DFT results

crystal	symmetry	system	functional	remark	result
Ga2Se2Te	Cc	neutral Te-on-Ga antisite (next to 3 Se and 1 Te), 40-atom cell	DD-RSH-CAM	-	total spin moment per cell 1 Bohr magnetons; highest spin moment of any atom 0.272 Bohr magnetons
hexagonal yttrium oxide	P3̄m1	point defect W_Y, 1 of 18 replaced	r2SCAN	-	total spin moment per cell 3 Bohr magnetons
scheelite-type calcium molybdate	-	point defect Cr_Ca, 1 of 4 replaced	PBEsol+SOC	-	total spin moment per cell 3.999 Bohr magnetons; highest spin moment of any atom 3.546 Bohr magnetons; magnitude of the largest atomic orbital magnetic moment 0.044 Bohr magnetons
Nb2AsP	P1	neutral P-on-Nb antisite (site 1 of 4), 24-atom cell	HSE06	doubtful	total spin moment per cell 0.500 Bohr magnetons; highest spin moment of any atom 0.271 Bohr magnetons
CrZnSF₅	P1	point defect Hg_Zn (4-fold site), 1 of 4 replaced	r2SCAN	-	total spin moment per cell 12 Bohr magnetons; highest spin moment of any atom 2.542 Bohr magnetons
Rb₃MnH₅	I4/mcm	neutral point defect V_H (1-fold site), 36-atom supercell	PBEsol	not the ground state	total spin moment per cell 19 Bohr magnetons; highest spin moment of any atom 3.439 Bohr magnetons
Cd₃ZnSSe₃	P3m1	point defect As_Se (site 2 of 3), 1 of 12 replaced	LDA	doubtful: the moment doesn't fit the electron count, so bands are partly filled on this k-mesh	total spin moment per cell 0.553 Bohr magnetons; highest spin moment of any atom 0.260 Bohr magnetons
BaNi2Sn2O7	I4/mmm	neutral O vacancy (3-fold site), 24-atom cell	HISS	not the ground state	total spin moment per cell 8 Bohr magnetons; highest spin moment of any atom 1.774 Bohr magnetons